Calculated properties

cubic ScNa3O3 [Pm-3m, No. 221] / DFT (r2SCAN) / E_form: -2.3 eV atom⁻¹
tetragonal Cu2ZrHf [P4mm, No. 99] / PET-OMAD-S (machine-learned potential) / GH: 49.47 GPa / isotropic Young's modulus in the Voigt–Reuss–Hill (VRH) scheme: 130.4 GPa / elastic modulus C11: 156.0 GPa / elastic modulus C12: 99.06 GPa / elastic modulus C13: 98.63 GPa / elastic modulus C33: 175.2 GPa
hexagonal NiBaSe3 [P6_3/mmc, No. 194] / PET-OMAD-S (machine-learned potential) / elastic modulus C11: 69.38 GPa / elastic modulus C12: 43.84 GPa / elastic modulus C13: 25.10 GPa / elastic modulus C33: 56.86 GPa / elastic modulus C44: -3.26 GPa
monoclinic In2Ba3As3P [C2, No. 5] / hybrid DFT (HSE06) (remark: doubtful: it includes the strain energy of another functional's geometry) / mixing energy relative to Ba3In2P4 and Ba3In2As4 in the C2/c structure: -6.669 meV per atom
tetragonal cadmium germanium nitride (CdGeN2) [I-42d, No. 122], -0.8% equibiaxial strain in (001) / DFT (r2SCAN) / average volume per atom: 13 Å3/atom
rhombohedral GaCdSbTe [R3m, No. 160], +1.5% equibiaxial strain in (0001) / DFT-PBEsol / lowest Γ-point phonon frequency excluding acoustic modes (imaginary reported as negative): 33.86 cm^-1
rhombohedral Zn4HgSSe4 [R3m, No. 160] / HSE12s / computed smallest valence-to-conduction band gap at the same k-point: 1.302 eV
orthorhombic Sn8AuAg [C222, No. 21], (100) biaxial strain, ε∥ = +2%, ε⊥ = 0 / DFT (r2SCAN) / nearest-neighbor distance averaged over all atoms: 2.919 Å / shortest Au–neighbor distance in the first coordination shell: 2.908 Å / longest center-to-vertex distance in the Au coordination polyhedron: 2.936 Å
monoclinic Al3InAsSb3 [Cm, No. 8], under 3 GPa pressure / PET-OMat-S (machine-learned potential) (remark: without LO-TO splitting) / highest-frequency Γ mode without LO–TO splitting: 361 cm^-1
Zn2PN3 [Cmc21] / B1WC / computed smallest valence-to-conduction band gap at the same k-point: 4.809 eV
tetragonal Cu3Nb [I4/mmm, No. 139] / DFT-PBEsol / polycrystalline transverse sound velocity: 2.460 km s⁻¹ / Debye temperature (elastic): 351.9 K
Ti2Cu2InGa [P-6m2] / DFT-PBEsol / electronic density of states near the Fermi level (within about 0.2 eV): 0.905 states/eV per atom / GH: 66.08 GPa / isotropic Young's modulus in the Voigt–Reuss–Hill (VRH) scheme: 169.3 GPa / elastic modulus C11: 238.1 GPa / elastic modulus C12: 103.5 GPa / elastic modulus C13: 77.95 GPa
orthorhombic AlGaBAs3 [Imm2, No. 44] / DFT-PBEsol (remark: without LO-TO splitting) / highest-frequency Γ mode without LO–TO splitting: 581 cm^-1
gamma-InSe [R3m], +1.5% uniaxial strain along [1-100] / HSE06+D3(BJ) / computed band gap: 1.0 eV [expt.: unstrained InSe (γ, R3m): band gap 1.25 eV (single crystal, 298 K, PL peak energy, exfoliated multilayer flake about 20 nm thick, photoluminescence)]
TaSi2C3 [I-4m2] / optB88-vdW / electronic density of states near the Fermi level (within about 0.2 eV): 0.372 states/eV per atom
AlSiCN [P3m1] / DFT-PBEsol / average volume per atom: 10 Å3/atom